Calculated properties

| compound | symmetry | method | magnetic moment [μ_B/atom] |
|---|---|---|---|
| CoAlB2O6 | No. 148 | r²SCAN+U | 0.0 |
| Hg2MgCl6 | No. 12 | r2SCAN meta-GGA | 0.0 |
| Pb3P2S8 | No. 198 | r²SCAN+rVV10 | 0.0 |
| In3AuCu2Hf3 | No. 119 | r2SCAN meta-GGA | 0.0 |